Simulation summary

At the a mean-field microkinetic model on r²SCAN+rVV10//rev-vdW-DF2 (worse than guessing on published processes) level, thermal ALD of Rh on Rh(211) using sequential exposures to Rh(acac)(CO)2, O3 and H2 (doses: 10 Pa for 2 s then 100 Pa for 10 s then 100 Pa for 10 s, with 5 s purges, acac: acetylacetonate) (remark: this model missed its lab check; every site acts as a step edge in the model; the precursor already loosens a ligand as it lands; the model has no sink for the precursor's carbon, so any that stays limits growth; saturation is unsure, as dense layers rebuild the surface; the slab's lower magnetic state isn't used; self-limited growth) shows a net Rh GPC at 100 °C of 0.50 atoms/nm², a net Rh GPC at 200 °C of 3.7 atoms/nm², a net Rh GPC at 300 °C of 3.7 atoms/nm² and a net Rh GPC at 400 °C of 4.0 atoms/nm².